First-principles data

[r2SCAN+rVV10] clean (110)-oriented RuAl surface, Ti atom (in Br3Ti; bonded to 3 Br, and to Ru and 2 Al of the surface) of reacted TiBr4 (split into Br3Ti (on Al and Ru) and Br (on Ru)), coverage 1.00 × 10¹⁴ cm⁻² (remark: other products may be lower): shortest Ti-Br bond distance = 2.50 angstrom, maximum bond distance r_max(Ti–Br) = 2.54 angstrom, Ti(adsorbate)-Ru(surface) bond distance = 2.13 angstrom, Ti(adsorbate)-Al(surface) bond distance = 3.13 angstrom, vertical offset Δz from the highest non-H atom of the pre-adsorption surface = 2.1 angstrom
[r2SCAN+rVV10] bare Si(100) in the p(2×2) buckled-dimer reconstruction, Ti atom (in Br3Ti; bonded to 3 Br, and to 4 Si of the surface) of reacted TiBr4 (split into Br3Ti (on Si) and Br (on Si)), coverage 0.85 × 10¹⁴ cm⁻² (remark: other products may be lower): shortest Ti-Br bond distance = 2.35 angstrom, maximum bond distance r_max(Ti–Br) = 2.63 angstrom, d_min(Ti_ads–Si_surf) = 2.54 angstrom, max. Ti-Si bond length (adsorbate-substrate) = 3.10 angstrom, vertical offset Δz from the highest non-H atom of the pre-adsorption surface = 1.4 angstrom
[r2SCAN+rVV10] (101) surface of α-cristobalite SiO2 with a single-silanol density of 4.9 nm⁻², Ti atom (bonded to 4 Br, and to O of the surface) of intact adsorbed TiBr4, coverage 0.61 × 10¹⁴ cm⁻²: shortest Ti-Br bond distance = 2.34 angstrom, maximum bond distance r_max(Ti–Br) = 2.40 angstrom, Ti(adsorbate)-O(surface) bond distance = 2.24 angstrom, vertical offset Δz from the highest non-H atom of the pre-adsorption surface = 2.2 angstrom